Calculated properties

compound	symmetry	system	theory	²⁷Al C$_Q$ [MHz]	∫(ρ↑ − ρ↓) dV over the atom's Voronoi cell [electrons]
wurtzite AlN	P63mc	Li on Al's site next to Y on Al's site, charge -1, spin 1/2, about Cs symmetry, nucleus: Al with 4 N at 1.84 to 1.91 Å, 1.84 Å from the atom with the most spin, mean of 2 alike	PBEsol on HSE06 geometries	4.88	0.000